* atomic N on Si-terminated TaSi$_2$(10$\bar{1}$2) with 7.9 Si per nm² preadsorbed, periodic surface cell of 1.53 square nanometres: RPBE//rev-vdW-DF2 (remark: the same calculation in rev-vdW-DF2 missed its lab check on clean surfaces; the surface itself rearranges) formation energy relative to NH$_3$(g) and H$_2$(g) 0.28 eV, adsorption energy relative to that on the clean surface (positive = destabilized) 0.35 eV
* atomic Ir adsorbed on Al/Ir-terminated IrAl(110) precovered with 5.9 Al(CH3) per nm², periodic surface cell of 1.02 square nanometres: r2SCAN+rVV10//rev-vdW-DF2 (remark: the same calculation in rev-vdW-DF2 missed its lab check on clean surfaces) formation energy relative to the Ir bulk phase -0.11 eV, adsorption energy relative to that on the clean surface (positive = destabilized) -1.93 eV
* CH3CHCH adsorbed on Ir(100): optB88-vdW//rev-vdW-DF2 (remark: the same calculation in rev-vdW-DF2 missed its lab check; some starts fell apart, so it may be short-lived) formation energy relative to CH$_4$(g) and H$_2$(g) 1.58 eV
* SiH2Cl adsorbed on Si-terminated tetragonal WSi2(112) precovered with 12.1 F per nm², 1.24 nm² cell: r2SCAN+rVV10//rev-vdW-DF2 (remark: the same calculation in rev-vdW-DF2 missed its lab check on clean surfaces; the surface itself rearranges; the layer rearranges into a higher form than its reference, and a lower one may exist; the layer has a lower arrangement that the search missed; the search may have missed a lower arrangement of the layer; may include a further rebuilding of the surface) formation energy relative to SiH$_4$(g), HCl(g) and H$_2$(g) -1.14 eV, adsorption energy relative to that on the clean surface (positive = destabilized) 0.66 eV
* nitrogen on the oxygen site near the interface of a-Al$_2$O$_3$ on a-InGaZn$_4$O$_7$, 2.2 Å into the amorphous InGaZn4O7 from interface 1, at a site bonded to 4 Zn, Fermi level at the VBM of amorphous InGaZn4O7, against N2 molecules and O2 molecules: r2SCAN (remark: one site in one model; includes a wider rearrangement of the stack; not converged with the cell's size; not checked against measurements) E$_f$ (q = +3) 3.47 eV, E$_f$ (q = +2) 3.83 eV
* Al_Si near the SiO$_2$/Al$_{0.25}$Ga$_{0.75}$N polar-face interfaces, 5.9 Å into the amorphous SiO2 from interface 1, the metal face, (0001), of Al0.25Ga0.75N against SiO2, at a site bonded to 4 O, Fermi level at the VBM of Al0.25Ga0.75N, against fcc Al and Si: r2SCAN (remark: one site in one model; not checked against measurements) E$_f$ (q = 0) 2.41 eV, E$_f$ (q = -1) 2.68 eV
* SiHCl2 adsorbed on Ni-terminated δ-Ni2Si(100) (axes b < a < c) precovered with 22.9 Ni per nm², periodic surface cell of 1.05 square nanometres: optB88-vdW//rev-vdW-DF2 (remark: the same calculation in rev-vdW-DF2 missed its lab check on clean surfaces) formation energy relative to HCl(g), SiH$_4$(g) and H$_2$(g) -4.00 eV, adsorption energy relative to that on the clean surface (positive = destabilized) -0.76 eV
* atomic H adsorbed on Si-terminated MnP-type RhSi(011) (axes b < a < c) precovered with 15.2 H per nm², 1.58 nm² cell: optB88-vdW//rev-vdW-DF2 (remark: the same calculation in rev-vdW-DF2 missed its lab check on clean surfaces) formation energy w.r.t. H$_2$ gas 0.12 eV, adsorption energy relative to that on the clean surface (positive = destabilized) 0.43 eV
* an N vacancy near the interface of Si3N4 on GaN(1-100), 6.3 Å into the GaN from interface 2, at a site bonded to 4 Ga, Fermi level at the VBM of GaN, against N2 molecules: HSE06 (remark: one site in one model; not checked against measurements) E$_f$ (q = +1) 1.10 eV, E$_f$ (q = 0) 4.12 eV, E$_f$ (q = -1) 7.22 eV
* SiH$_3$ adsorbed on Si-terminated Mo$_3$Si(110) precovered with 14.8 F per nm², periodic surface cell of 1.35 square nanometres: RPBE//rev-vdW-DF2 (remark: the same calculation in rev-vdW-DF2 missed its lab check on clean surfaces; the surface itself rearranges; the layer rearranges into a lower form than its reference; the layer has a lower arrangement that the search missed; may include a further rebuilding of the surface) formation energy relative to SiH$_4$(g) and H$_2$(g) 0.71 eV, adsorption energy relative to that on the clean surface (positive = destabilized) 1.39 eV
* interstitial hydrogen near the Al$_2$O$_3$/Ge(001) heterointerface, 0.5 Å into the amorphous Al2O3 from interface 2, the lower (001) face of Ge against Al2O3, bonded to 1 O at charge +1, bonded to 1 O at charge -1, Fermi level at the VBM of Ge, against H2 molecules: HSE06 (remark: one site in one model; not checked against measurements) E$_f$ (q = +1) -0.84 eV, E$_f$ (q = 0) 1.02 eV
* CH$_2$CH$_2$I adsorbed on CH$_2$CHCH$_2$-precovered Rh(111) with 3.0 CH$_2$CHCH$_2$ per nm², periodic surface cell of 1.01 square nanometres: optB88-vdW//rev-vdW-DF2 (remark: the same calculation in rev-vdW-DF2 missed its lab check on clean surfaces; the layer rearranges into a higher form than its reference, and a lower one may exist; an adsorbed state may be short-lived) formation energy relative to CH$_4$(g), HI(g) and H$_2$(g) 1.08 eV
* cyclo-CH$_2$CH$_2$CH$_2$CHCHCH_ads at the Si/Ti-terminated Ti$_5$Si$_3$(0001) surface: optB88-vdW//rev-vdW-DF2 (remark: the same calculation in rev-vdW-DF2 missed its lab check; the program warned about an electronic state) formation energy relative to CH$_4$(g) and H$_2$(g) 3.81 eV
* interstitial Li near the interface of amorphous HfO2 on amorphous InGaZn4O7, 1.6 Å into the amorphous InGaZn4O7 from interface 2, bonded to 4 O + 1 Zn at charge +1, Fermi level at the VBM of amorphous InGaZn4O7, against bcc Li: r2SCAN (remark: one site in one model; includes a wider rearrangement of the stack; not checked against measurements) E$_f$ (q = +1) -3.28 eV
* interstitial O defect in the near-interface region of an amorphous HfO$_2$/monolayer MoS$_2$ stack, 0.4 Å into the monolayer MoS2 from interface 1, bonded to 3 Hf at charge +1, bonded to 3 Hf at charge -2, Fermi level at the VBM of monolayer MoS2, against O2 molecules: HISS (remark: one site in one model; the defect moves or rebonds away from this site; its depth differs with its charge; not checked against measurements) E$_f$ (q = +1) -0.11 eV
* oxygen interstitial defect in a-In-Ga-O, In/Ga = 1/5, site where the defect resides as a peroxide in charge state 0, first O coordinated by Ga (1.97, 2.01 Å), second O by Ga (1.95 Å) and In (2.23 Å), Fermi level at the conduction band minimum, relative to ½O$_2$: DD-PBE0 (remark: a learned potential made the glass; not checked against measurements, and a related check on crystals missed; one site in one model) E$_f$ (q = -2) -2.48 eV
* interstitial O in amorphous In2O3, at a site where it rests at charge 0 as a peroxide ion, with O bonded to In at 2.21 Å, In at 2.42 Å, and O bonded to In at 2.25 Å, In at 2.32 Å, In at 2.56 Å, Fermi level at the conduction band minimum, against ½O2: HISS (remark: a learned potential made the glass; not checked against measurements, and a related check on crystals missed; one site in one model) E$_f$ (q = 0) 0.74 eV, E$_f$ (q = -2) -1.89 eV
* CHC adsorbate on a Mo/Si-terminated (110) slab of tetragonal MoSi$_2$: rev-vdW-DF2 (remark: this method missed its lab check) formation energy relative to CH$_4$(g) and H$_2$(g) 2.66 eV
* interstitial hydrogen near the Al$_2$O$_3$/Si(001) heterointerface, 0.2 Å into the amorphous Al2O3 from interface 1, the upper (001) face of Si against Al2O3, bonded to 1 O at charge +1, bonded to 1 Si at charge -1, Fermi level at the VBM of Si, against H2 molecules: r2SCAN (remark: one site in one model; not checked against measurements) E$_f$ (q = -1) 0.86 eV
* H_i near the a-Al$_2$O$_3$/a-SiO$_2$ interface, site in a-SiO$_2$ at 3.6 Å from interface no. 1, bound to 1 O in the +1 state and to 1 Si in the -1 state, Fermi energy at the a-Al$_2$O$_3$ valence band edge, vs. H$_2$ molecules: HSE06 (remark: one site in one model; its depth differs with its charge; not checked against measurements) E$_f$ (q = +1) -3.13 eV, E$_f$ (q = -1) 4.60 eV
* atomic H adsorbed on Mo(110) precovered with 1.7 acac per nm², 1.75 nm² cell, acac: acetylacetonate: rev-vdW-DF2 (remark: this method missed its lab check on clean surfaces; the search may have missed a lower arrangement of the layer) formation energy w.r.t. H$_2$ gas -0.78 eV
* PFO adsorbed on Co(0001): rev-vdW-DF2 (remark: this method missed its lab check) formation energy referenced to gas-phase H$_2$O, PH$_3$, HF and H$_2$ -1.97 eV
* cyclo-C(CH$_2$CH$_2$)CHCHCHCH_ads at the Al/Ru-terminated RuAl(110) surface: rev-vdW-DF2 (remark: this method missed its lab check) formation energy relative to CH$_4$(g) and H$_2$(g) 5.60 eV
* surface-bound CHCHCHCH on aluminum-terminated Ni$_2$Al$_3$(10$\bar{1}$1): r2SCAN+rVV10//rev-vdW-DF2 (remark: the same calculation in rev-vdW-DF2 missed its lab check) formation energy relative to CH$_4$(g) and H$_2$(g) 4.34 eV